Computed values

r²SCAN predicts that B5P3AsSb [R3m] (+5.4% shear strain between [1-100] and [0001]) has a mean distance to the nearest neighbour of 1.994 Å, a shortest distance from P to its first shell of neighbours of 1.920 Å and a longest distance from P to its first shell of neighbours of 2.064 Å.

PET-OMat-S (machine-learned potential) gives MoGaAs [P4/nmm] a bulk modulus of 143 GPa.

LDA predicts that Mg2ZrO4 [C2/m] has a volume of 12.7 Å³/atom.

PET-MAD-S 1.6 (machine-learned potential) predicts that SrSnSSe [P4/mmm] has a volume of 27.7 Å³/atom.

rVV10 predicts that AsOF [P21] has a lattice constant b of 4.503 Å, a lattice constant c of 5.541 Å, a density of 3.674 g/cm³, a mean distance to the nearest neighbour of 1.823 Å and a mean distance from As to its 3 nearest neighbours of 1.836 Å.

r²SCAN+rVV10 gives SnBiO2Br [I4mm] a volume of 19.9 Å³/atom.

r²SCAN gives TiSi2-type TiGe2 (-0.5% uniaxial strain parallel to [001]) (remark: without LO-TO splitting) a top optical phonon of 320 cm-1.

r²SCAN gives SrMgSSe [R3m] a calculated smallest direct gap of 3.407 eV.

PBEsol+SOC gives FeCu4S4 [I-42m] a density of states within about 0.2 eV of the Fermi level of 0.345 states/eV per atom, a largest spin moment on one atom of 2.957 μB and a largest orbital moment on one atom, in size of 0.017 μB.

HSE gives BN [F-43m] (+1% uniaxial strain along [001]) a calculated band gap of 5.83 eV. Experiment gives unstrained BN (cubic, F-43m) a band gap of 6.17 eV (single crystal, indirect, estimated from luminescence, cathodoluminescence).

r²SCAN gives MnMoAl [P4/nmm] a bulk modulus of 196 GPa.

r²SCAN+rVV10 gives Fe2CoGe [P4/mmm] (ε_biax = +1% in the (100) plane, all other strains zero) a calculated band gap of 0.00 eV.